DFT results

KO3Ru (space group P4/mmm, no. 123); r2SCAN-L; atomic volume: 11.8 A^3/atom
Nb4Ti (space group C2/m, no. 12); HSEsol; lowest q = 0 optical phonon frequency ν_opt (minus sign if imaginary): 78.34 cm^-1
Sr2CoO3 (space group Immm), on the lattice of Ca2CoO3; DFT-HSE06; largest local magnetic moment (spin contribution): 0.928 Bohr magnetons
CuAl2-type AgIn2, -1% biaxial strain in the (001) plane; DFT-HSE06; lowest q = 0 optical phonon frequency ν_opt (minus sign if imaginary): 51.71 cm^-1